First-principles data

crystal & functional & remark & reaction energy for separately adsorbed reactants and products [eV] \\
\hline
the reaction CH3C(C)CHC(CH)CH3* + O* → CH3C(CH)CHC(C)CH2* + OH* on Ru(10-15) & optB88-vdW//rev-vdW-DF2 & not checked against measurements & -0.10 \\
the reaction HCOOH* → HCOO* + H* on Mo(111) & rev-vdW-DF2 & not checked against measurements & -1.06 \\